When the reaction H* + H* → H2(g) (recombinative desorption) at neighbouring atoms of two dimers in one row (Ge-H and Ge-H) on H-covered Ge(001) with 2×1 reconstruction, in which the first atom is dimerized with one P atom (P site unoccupied by H, 2.56 nm² periodic cell) is calculated with rev-vdW-DF2//r2SCAN+rVV10 (remark: r2SCAN+rVV10 missed its lab check on barriers), the E<sub>a</sub> is 1.33 eV and the reverse barrier from the adsorbed products is 0.34 eV.
We ran RPBE on rescaled rev-vdW-DF2 geometries on N in place of one Si atom 5.4 Å below the Si-terminated C49-TiSi2(021) surface (axes a < c < b, N relaxes off the site) (remark: the same calculation in rev-vdW-DF2 missed its lab check on pure metals; the real surface would probably be partly covered by its own adatoms) and found that its ΔE for host + NH<sub>3</sub>(g) → host with N in place of one Si + 3/2 H<sub>2</sub>(g) + Si(s) is 2.65 eV.
When gaseous Ni(CO)3(OH2) is calculated with PBE0-D3(BJ), the d_Ni-C (central atom-ligand bond) is 1.780 Å, the d_Ni-O (central atom-ligand bond) is 2.260 Å, the q(Ni) of the central atom, IAO is 0.59 e and the QTAIM charge on the central Ni is 0.51 e.
When Lu<sub>2</sub>Pt [#62] (r2SCAN-relaxed structure, b < a < c) is calculated with LAK + Boltzmann transport with a constant mean free path (remark: the same calculation in r2SCAN missed its lab check; a component's sign depends on the scattering that is assumed; so anisotropic that a polycrystal's value can lie far from the mean), the initial slope dρ_H/dB of the ordinary Hall resistivity for B ∥ a at 295 K (negative if electron-like) is -1.32 ×10⁻¹⁰ m³/C, the initial slope dρ_H/dB of the ordinary Hall resistivity for B ∥ b at 295 K (negative if electron-like) is -0.779 ×10⁻¹⁰ m³/C, the low-field ordinary Hall coefficient R<sub>H</sub> at 295 K for B ∥ c is 1.77 ×10⁻¹⁰ m³/C and the 295 K ordinary Hall coeff. (low field, avg. over directions, − for electrons, + for holes) is -0.112 ×10⁻¹⁰ m³/C.
We ran r2SCAN+rVV10 on the etch step (*Si)SiF3 + HF(g) → *SiH + SiF4(g) (HF breaking the last Si-Si back bond; once the site has reacted with 2 F2) on Si(110), with one F on each top Si atom (1.25 nm² cell) (remark: not checked against measurements; may include the relief of strain in an etched pit) and found that its net energy change from isolated reactants to isolated products is -2.47 eV, its energy of the adsorbed products relative to the separated reactants is -2.71 eV and its desorption energy of the gas-phase product is 0.24 eV.
We ran HSE06 on r2SCAN geometries on a Zn atom (bonded to 4 O at 1.94 to 2.03 Å) in a-In–Ga–Zn–O with cation ratio In:Ga:Zn = 1:3:6 (quenched sample no. 3, free of defects) (remark: such values missed their lab check; a learned potential made the glass) and found that its QCC C_Q for Zn-67 is 14.6 MHz.
We ran CCSD(T)//ωB97X-D3(BJ) on the gas-phase dissociation CClI3 → CClI2 + I (remark: not checked against measurements) and found that its bond dissociation energy (BDE) at 0 K is 1.58 eV.
We ran harmonic transition-state theory on optB88-vdW//rev-vdW-DF2 on the reaction Ir(EtCp)(chd)* → Ir(EtCp)* + chd* on Ir(211) (chd: 1,3-cyclohexadiene) (remark: the same calculation in rev-vdW-DF2 missed its lab check on barriers; no saddle was found on the path) and found that its log10 of the forward rate coefficient in s⁻¹ at 200 °C is 6.5, its log10 of the forward rate coefficient in s⁻¹ at 300 °C is 7.9, its log10 of the forward rate coefficient in s⁻¹ at 400 °C is 8.9, its log₁₀(k_−1/s⁻¹), reverse step, per site with θ = 1 for each reacting adsorbate, T = 300 °C is -5.4 and its log10 of the reaction probability per gas-surface collision at 300 °C is 0.0.
When a titanium-for-silicon substitution in disilicon dinitride oxide (Si<sub>2</sub>N<sub>2</sub>O) [#36] (ground-state configuration in each charge state) is calculated with DFT-HSE06 (remark: the supercell may bias an open shell's anisotropy; not checked against measurements), the min eig(P<sub>ij</sub>), elastic dipole tensor, q = -1, E<sub>F</sub> − E<sub>VBM</sub> = 0 (positive for expansion) is 6.9 eV, the intermediate principal component of the defect elastic dipole in charge state -1, Fermi energy at the valence-band maximum, positive for a defect that expands the host is 13.2 eV and the maximum principal elastic dipole, charge -1, E<sub>F</sub> − E<sub>VBM</sub> = 0 (positive for expansion) is 17.2 eV.
We ran DD-PBE0 on HSE06 geometries on Y on Si's site in β-Si3N4 [P63/m] (charge 0, spin 1/2, about Cs symmetry) and found that its spin population summed over all N atoms is 1.00 electrons, its spin population summed over all Si atoms is 0.00 electrons and its spin population summed over all Y atoms is -0.01 electrons.
We ran binary-encounter-Bethe (BEB) theory on Hartree-Fock orbitals with an ωB97M-V threshold on gaseous Cp (name: cyclopentadienyl radical) (remark: not checked against measurements) and found that its total electron impact ionisation cross-section at 10 eV is 0.298 Å², its total electron impact ionisation cross-section at 12 eV is 0.840 Å², its total electron impact ionisation cross-section at 15 eV is 1.75 Å², its total electron impact ionisation cross-section at 20 eV is 3.88 Å², its total electron impact ionisation cross-section at 30 eV is 7.24 Å² and its total electron impact ionisation cross-section at 50 eV is 10.1 Å².
We ran rev-vdW-DF2 on subsurface C_i in PtSi(011) (Si termination) (axes b < a < c, 1.3 C atoms/nm², most stable site up to 2.37 Å deep) (remark: a host atom moved far off its site) and found that its C height above the topmost atoms of the clean surface is -1.12 Å, its nearest C–Si separation is 1.85 Å, its nearest C–Pt separation is 2.04 Å and its QTAIM charge of C is -1.53 e.
When MoHCp2 adsorbed on Mo/Si-terminated tetragonal MoSi2(110) is calculated with rev-vdW-DF2 (remark: this method missed its lab check), the energy of formation from Mo(s), CH<sub>4</sub>(g) and H<sub>2</sub>(g) is 9.53 eV.
When an isolated neutral Na–Re atom pair (energetically most favorable electronic state identified) is calculated with scalar-relativistic r2SCAN, the highest occupied molecular orbital (HOMO) energy at r = 0.6 Å is -5.32 eV, the highest occupied molecular orbital (HOMO) energy at r = 0.7 Å is -4.79 eV, the highest occupied molecular orbital (HOMO) energy at r = 0.8 Å is -4.37 eV, the highest occupied molecular orbital (HOMO) energy at r = 0.9 Å is -3.60 eV, the highest occupied molecular orbital (HOMO) energy at r = 1 Å is -3.07 eV and the highest occupied molecular orbital (HOMO) energy at r = 1.1 Å is -3.52 eV.
When gaseous CoOI⁻ (quartet, anion of: iodooxocobalt) is calculated with ωB97X-D3(BJ), the net Hirshfeld charge on the Co atom is 0.01 e, the net Hirshfeld charge on the O atom is -0.57 e, the net Hirshfeld charge on the I atom is -0.44 e, the net Hirshfeld spin population at the Co site is 2.39, the net Hirshfeld spin population at the O site is 0.56 and the net Hirshfeld spin population at the I site is 0.05.
We ran PBEsol ΔSCF on r2SCAN+rVV10 geometries on an N atom (in C2H6N; bonded to 2 C, and to Ru of the surface) of reacted W(NtBu)2(NMe2)2 (split into C10H24N3W (on Ru) and C2H6N (on Ru)) on uncovered (0001) face of ruthenium (areal coverage of 0.63 per square nanometer) (remark: not checked against measurements; other products may be lower) and found that its core-level N 1s binding-energy shift (relative to N bonded to 2 C and W in gaseous W(NtBu)2(NMe2)2, after adding the adsorbate-free surface's work function) is -0.68 eV.